Calculated properties

When neutral interstitial gallium (Ga_i) in InGa4N5 (space group I-4) (supercell of 30 atoms) is calculated with SCAN, the net spin magnetization integrated over the cell is 1 μB and the highest spin moment of any atom is 0.143 μB. When a neutral hafnium antisite on the magnesium site (Hf_Mg) (6-fold site) in Mg4HfZrO8 (space group C2/m) (supercell of 28 atoms) is calculated with rev-vdW-DF2 (remark: doubtful: the moment doesn't fit the electron count, so bands are partly filled on this k-mesh), the net spin magnetization integrated over the cell is 1.396 μB and the highest spin moment of any atom is 0.546 μB. When a neutral hydrogen vacancy (V_H) (4-fold site) in orthorhombic CaH2 (supercell of 24 atoms) is calculated with PW91 (remark: doubtful), the net spin magnetization integrated over the cell is 1 μB and the highest spin moment of any atom is 0.041 μB. When Lu substituting for Be in BeS2 (space group Cccm) (under +4.5% of biaxial strain in the (001) plane, 12.5% Lu) is calculated with GGA-PBEsol (remark: doubtful), the net spin magnetization integrated over the cell is 0.333 μB and the highest spin moment of any atom is 0.025 μB.